1. BaSe4TiZn (space group #125): GGA-PBEsol elastic constant C13 16.34 GPa, elastic constant C33 69.80 GPa, elastic constant C44 15.50 GPa, Poisson's ratio (Hill average) 0.270, longitudinal speed of sound in a polycrystal 3.321 km/s, transverse speed of sound in a polycrystal 1.864 km/s
2. Ba3In2O5Se (space group #123): GGA-PBEsol elastic constant C13 47.63 GPa, elastic constant C33 87.54 GPa, elastic constant C44 28.64 GPa, Poisson's ratio (Hill average) 0.307, longitudinal speed of sound in a polycrystal 4.399 km/s, transverse speed of sound in a polycrystal 2.323 km/s
3. Au2SrZr (space group #123): HSE elastic constant C13 48.12 GPa, elastic constant C33 140.1 GPa, elastic constant C44 25.76 GPa, Poisson's ratio (Hill average) 0.335, longitudinal speed of sound in a polycrystal 3.379 km/s, transverse speed of sound in a polycrystal 1.681 km/s
4. BaBiCaO6P (space group #146): GGA-PBEsol elastic constant C13 83.78 GPa, elastic constant C33 232.3 GPa, elastic constant C44 41.19 GPa, Poisson's ratio (Hill average) 0.331, longitudinal speed of sound in a polycrystal 5.561 km/s, transverse speed of sound in a polycrystal 2.798 km/s
5. Au2Y (space group #139), constrained to the HfAu2 lattice: GGA-PBEsol elastic constant C13 158.4 GPa, elastic constant C33 355.8 GPa, elastic constant C44 73.62 GPa, Poisson's ratio (Hill average) 0.363
6. MoRuZr (space group #107): GGA-PBEsol elastic constant C13 149.1 GPa, elastic constant C33 310.8 GPa, elastic constant C44 81.83 GPa, Drude plasma energy (mean over directions) 4.665 eV, Drude plasma energy (in the basal plane) 5.023 eV, Drude plasma energy (along c) 3.851 eV
7. ordered Ga0.875Al0.125As0.875P0.125 (space group #160): GGA-PBEsol elastic constant C13 34.12 GPa, elastic constant C33 146.3 GPa, elastic constant C44 38.69 GPa, Poisson's ratio (Hill average) 0.245, Vickers hardness (empirical estimate) 6.610 GPa, longitudinal speed of sound in a polycrystal 5.109 km/s
8. GaInN6Sc4 (space group #156): GGA-PBEsol elastic constant C13 99.74 GPa, elastic constant C33 419.6 GPa, elastic constant C44 120.1 GPa, Poisson's ratio (Hill average) 0.237, longitudinal speed of sound in a polycrystal 8.302 km/s, transverse speed of sound in a polycrystal 4.875 km/s
9. GeSbV (space group #107): N12 elastic constant C13 77.56 GPa, elastic constant C33 203.1 GPa, elastic constant C44 90.39 GPa, Poisson's ratio (Hill average) 0.220, longitudinal speed of sound in a polycrystal 5.461 km/s, transverse speed of sound in a polycrystal 3.272 km/s
10. HfMgPtRh (space group #119): GGA-PBEsol elastic constant C13 160.6 GPa, elastic constant C33 229.6 GPa, elastic constant C44 90.55 GPa, Drude plasma energy (mean over directions) 4.903 eV, resistivity times mean free path, ρλ (mean over directions) 14.88 10⁻¹⁶ Ω m², resistivity times mean free path, ρλ (along c) 6.322 10⁻¹⁶ Ω m²
11. ordered Ta0.5Nb0.5Mn (space group #123): GGA-PBEsol elastic constant C13 133.7 GPa, elastic constant C33 480.1 GPa, elastic constant C44 77.55 GPa, Poisson's ratio (Hill average) 0.312, longitudinal speed of sound in a polycrystal 5.846 km/s, transverse speed of sound in a polycrystal 3.058 km/s
12. CaNiSi2 (space group R3m): GGA-PBEsol elastic constant C13 45.85 GPa, elastic constant C33 107.7 GPa, elastic constant C44 41.53 GPa, Drude plasma energy (mean over directions) 4.021 eV, Drude plasma energy (in the basal plane) 4.424 eV, Drude plasma energy (along c) 3.060 eV
13. Ba3OS4Sn (space group #160): GGA-PBEsol elastic constant C13 26.87 GPa, elastic constant C33 41.73 GPa, elastic constant C44 14.68 GPa, Poisson's ratio (Hill average) 0.360, longitudinal speed of sound in a polycrystal 3.652 km/s, transverse speed of sound in a polycrystal 1.707 km/s
14. Co4Ni5 (space group #139): GGA-PBEsol elastic constant C13 188.0 GPa, elastic constant C33 331.6 GPa, elastic constant C44 170.5 GPa, largest spin moment on one atom 1.674 μB, Poisson's ratio (Hill average) 0.282, longitudinal speed of sound in a polycrystal 6.512 km/s
15. Ti2AgCu (space group P4mm): GGA-PBEsol elastic constant C13 117.5 GPa, elastic constant C33 185.0 GPa, elastic constant C44 92.80 GPa, Drude plasma energy (mean over directions) 4.021 eV, Drude plasma energy (in the basal plane) 4.284 eV, Drude plasma energy (along c) 3.434 eV
16. WMo3S8 (space group P-6m2): rVV10 elastic constant C13 12.96 GPa, elastic constant C33 56.85 GPa, elastic constant C44 13.91 GPa, Poisson's ratio (Hill average) 0.240
17. CaMg5P4 (space group #164): r²SCAN elastic constant C13 30.20 GPa, elastic constant C33 110.2 GPa, elastic constant C44 38.60 GPa, Poisson's ratio (Hill average) 0.261, longitudinal speed of sound in a polycrystal 6.978 km/s, transverse speed of sound in a polycrystal 3.971 km/s
18. Ba3Lu2O6 (space group #139): GGA-PBEsol elastic constant C13 61.53 GPa, elastic constant C33 147.4 GPa, elastic constant C44 38.56 GPa, Poisson's ratio (Hill average) 0.314, longitudinal speed of sound in a polycrystal 4.538 km/s, transverse speed of sound in a polycrystal 2.362 km/s
19. ordered Cd0.5Zn0.5Se0.25Te0.75 (space group #115): DFT-LDA elastic constant C13 45.13 GPa, elastic constant C33 70.09 GPa, elastic constant C44 25.85 GPa, Poisson's ratio (Hill average) 0.336, longitudinal speed of sound in a polycrystal 3.642 km/s, transverse speed of sound in a polycrystal 1.811 km/s
20. Be3MgS3Se (space group P3m1): BLYP+U elastic constant C13 31.51 GPa, elastic constant C33 168.2 GPa, elastic constant C44 32.18 GPa, Poisson's ratio (Hill average) 0.254, longitudinal speed of sound in a polycrystal 6.862 km/s, transverse speed of sound in a polycrystal 3.942 km/s
21. Cl2Cs2F2Pb (space group #139): GGA-PBEsol elastic constant C13 8.73 GPa, elastic constant C33 35.14 GPa, elastic constant C44 5.17 GPa, Poisson's ratio (Hill average) 0.303, longitudinal speed of sound in a polycrystal 2.851 km/s, transverse speed of sound in a polycrystal 1.514 km/s
22. Br2HLu (space group #194): rVV10 elastic constant C13 9.91 GPa, elastic constant C33 37.70 GPa, elastic constant C44 7.58 GPa, Poisson's ratio (Hill average) 0.264
23. InPd2Sr (space group #166): GGA-PBEsol elastic constant C13 21.41 GPa, elastic constant C33 63.02 GPa, elastic constant C44 16.67 GPa, Drude plasma energy (mean over directions) 5.989 eV, Drude plasma energy (in the basal plane) 6.768 eV, Drude plasma energy (along c) 3.997 eV
24. Rh2ZnIn (space group P4/mmm): GGA-PBEsol elastic constant C13 150.2 GPa, elastic constant C33 272.4 GPa, elastic constant C44 103.2 GPa, Poisson's ratio (Hill average) 0.309, longitudinal speed of sound in a polycrystal 5.214 km/s, transverse speed of sound in a polycrystal 2.741 km/s